DFT results

Q: What does r2SCAN+rVV10 give for Ca4SiSBr2 [Imma, #74]?
A: The crystallographic density Dx is 2.91 g/cm³, the formation energy ΔEcp relative to the most competing phases is 51 meV/atom and the atomization energy per atom is 4.11 eV atom⁻¹.

Q: What does DFT-PBE give for orthorhombic BaBr2 [Pnma]?
A: The crystallographic density Dx is 4.64 g/cm³, the formation energy ΔEcp relative to the most competing phases is 18 meV/atom and the atomization energy per atom is 3.79 eV atom⁻¹.
Experimentally, it has a density of 4.78 g/cm³ (orthorhombic) and a cohesive energy of 275.8 kcal/mol, or 3.987 eV per atom.

Q: What does DFT-r2SCAN give for LaCo2B3 [I4/mmm]?
A: The crystallographic density Dx is 6.48 g/cm³, the formation energy ΔEcp relative to the most competing phases is 284 meV/atom, the atomization energy per atom is 5.50 eV atom⁻¹ and the DOS at the Fermi level is 0.26 per eV per atom.

Q: What does r2SCAN+rVV10 give for Cs2ScGaBr6 [Fm-3m, #225]?
A: The crystallographic density Dx is 4.10 g/cm³ and the atomization energy per atom is 3.52 eV atom⁻¹.

Q: What does DFT-r2SCAN give for ordered LiIn0.5Ga0.5Sn [P-4m2, #115]?
A: The crystallographic density Dx is 5.13 g/cm³, the atomization energy per atom is 2.75 eV atom⁻¹ and the DOS at the Fermi level is 0.041 per eV per atom.

Task: estimate the r2SCAN+rVV10 result for Mg3ZrSe4 [R-3m, #166].
Answer: crystallographic density Dx 4.95 g/cm³, formation energy ΔEcp relative to the most competing phases 124 meV/atom, atomization energy per atom 4.16 eV atom⁻¹ and DOS at the Fermi level 0.15 per eV per atom

Q: What does DFT-r2SCAN give for Ca2CuO3 [Cmcm]?
A: The crystallographic density Dx is 4.07 g/cm³, the formation energy ΔEcp relative to the most competing phases is 46 meV/atom and the atomization energy per atom is 5.14 eV atom⁻¹.
As measured, Ca2CuO3 (Immm) has a density of 4.28 g/cm³ (single crystal, directly measured density).

Q: What does DFT-r2SCAN give for TaMoN [P4/nmm, #129]?
A: The crystallographic density Dx is 13.06 g/cm³, the atomization energy per atom is 7.01 eV atom⁻¹ and the DOS at the Fermi level is 0.23 per eV per atom.

Task: estimate the DFT-PBEsol result for CoCrTe [F-43m, #216].
Answer: crystallographic density Dx 8.25 g/cm³ and DOS at the Fermi level 0.85 per eV per atom

Task: estimate the DFT-r2SCAN result for LaAg2F9 [P4/nbm, #125].
Answer: crystallographic density Dx 3.96 g/cm³ and formation energy ΔEcp relative to the most competing phases 80 meV/atom

Q: What does DFT-PBE give for Lu2Cr15Al2 [R-3m]?
A: The crystallographic density Dx is 7.60 g/cm³, the formation energy ΔEcp relative to the most competing phases is 234 meV/atom, the atomization energy per atom is 3.90 eV atom⁻¹ and the DOS at the Fermi level is 0.78 per eV per atom.

Task: estimate the DFT-r2SCAN result for Sc2Zr2NiC5 [Cm, #8].
Answer: crystallographic density Dx 5.33 g/cm³, atomization energy per atom 6.84 eV atom⁻¹ and DOS at the Fermi level 0.24 per eV per atom

Q: What does r2SCAN+rVV10 give for Cs2Bi4OF12 [F-43m, #216]?
A: The crystallographic density Dx is 5.99 g/cm³, the formation energy ΔEcp relative to the most competing phases is 73 meV/atom and the atomization energy per atom is 3.92 eV atom⁻¹.

Task: estimate the r2SCAN+U result for Ba2Fe4Cr2O11 [C2, #5].
Answer: crystallographic density Dx 4.82 g/cm³ and formation energy ΔEcp relative to the most competing phases 22 meV/atom

Q: What does DFT-r2SCAN give for NaTl2AlF6 [Fm-3m, #225]?
A: The crystallographic density Dx is 6.63 g/cm³, the formation energy ΔEcp relative to the most competing phases is -29 meV/atom and the atomization energy per atom is 4.40 eV atom⁻¹.

Q: What does DFT-PBE give for AgMnSbO6 [P312]?
A: The crystallographic density Dx is 5.87 g/cm³, the formation energy ΔEcp relative to the most competing phases is 115 meV/atom, the atomization energy per atom is 4.09 eV atom⁻¹ and the DOS at the Fermi level is 0.53 per eV per atom.

Q: What does DFT-r2SCAN give for KTh2Se6 [Immm, #71] (no spin)?
A: The crystallographic density Dx is 6.20 g/cm³, the atomization energy per atom is 4.80 eV atom⁻¹ and the DOS at the Fermi level is 0.081 per eV per atom.

Task: estimate the DFT-r2SCAN result for double perovskite LiPr2OsO6.
Answer: crystallographic density Dx 7.75 g/cm³ and formation energy ΔEcp relative to the most competing phases -50 meV/atom

Task: estimate the DFT-r2SCAN result for Na5SbS4 [Cmc21, #36].
Answer: crystallographic density Dx 2.34 g/cm³, formation energy ΔEcp relative to the most competing phases 44 meV/atom and atomization energy per atom 3.05 eV atom⁻¹

Q: What does DFT-PBE give for HoB2C [Pbam]?
A: The crystallographic density Dx is 7.76 g/cm³, the formation energy ΔEcp relative to the most competing phases is -19 meV/atom and the DOS at the Fermi level is 0.21 per eV per atom.

Q: What does DFT-r2SCAN give for K2PdH6 [Fm-3m, #225]?
A: The crystallographic density Dx is 2.35 g/cm³, the formation energy ΔEcp relative to the most competing phases is -17 meV/atom and the atomization energy per atom is 2.50 eV atom⁻¹.

Task: estimate the DFT-r2SCAN result for BaRh2GeSb [I4mm, #107].
Answer: crystallographic density Dx 7.64 g/cm³, atomization energy per atom 4.67 eV atom⁻¹ and DOS at the Fermi level 0.49 per eV per atom

Task: estimate the DFT-r2SCAN result for TiMn6Ge6 [Cmm2, #35].
Answer: crystallographic density Dx 7.04 g/cm³, formation energy ΔEcp relative to the most competing phases 105 meV/atom, atomization energy per atom 3.79 eV atom⁻¹ and DOS at the Fermi level 0.48 per eV per atom

Q: What does DFT-r2SCAN give for Y4Mg3Co2 [P2/m, #10]?
A: The crystallographic density Dx is 4.15 g/cm³, the atomization energy per atom is 3.55 eV atom⁻¹ and the DOS at the Fermi level is 0.73 per eV per atom.

Q: What does DFT-r2SCAN give for BaSr2SiO5 [I4/mcm, #140]?
A: The crystallographic density Dx is 5.22 g/cm³ and the atomization energy per atom is 5.94 eV atom⁻¹.

Task: estimate the DFT-r2SCAN result for NdVO2N [Pna21, #33].
Answer: crystallographic density Dx 6.91 g/cm³ and formation energy ΔEcp relative to the most competing phases 37 meV/atom

Q: What does r2SCAN+rVV10 give for ZrMn3N [P4/mmm, #123]?
A: The crystallographic density Dx is 6.59 g/cm³, the formation energy ΔEcp relative to the most competing phases is 91 meV/atom, the atomization energy per atom is 4.95 eV atom⁻¹ and the DOS at the Fermi level is 0.51 per eV per atom.

Task: estimate the r2SCAN+rVV10 result for Pt2SBr2 [Pmmm].
Answer: crystallographic density Dx 8.43 g/cm³, formation energy ΔEcp relative to the most competing phases 38 meV/atom and atomization energy per atom 4.02 eV atom⁻¹

Q: What does DFT-PBE give for CsCoSn2S6 [P-31m, #162]?
A: The crystallographic density Dx is 3.44 g/cm³, the formation energy ΔEcp relative to the most competing phases is -52 meV/atom and the atomization energy per atom is 3.67 eV atom⁻¹.

Q: What does DFT-r2SCAN give for KCrIr3P4 [P2, #3]?
A: The crystallographic density Dx is 6.34 g/cm³, the formation energy ΔEcp relative to the most competing phases is 181 meV/atom and the atomization energy per atom is 4.89 eV atom⁻¹.

Task: estimate the DFT-r2SCAN result for GeP2H2 [Fdd2, #43].
Answer: crystallographic density Dx 2.64 g/cm³, formation energy ΔEcp relative to the most competing phases 37 meV/atom and atomization energy per atom 3.06 eV atom⁻¹

Task: estimate the DFT-PBE result for FePO4 (iron phosphate) [Cc, #9].
Answer: crystallographic density Dx 2.34 g/cm³ and atomization energy per atom 5.31 eV atom⁻¹
Experiment gives FePO4 (α, P3121) a density of 3.05 g/cm³.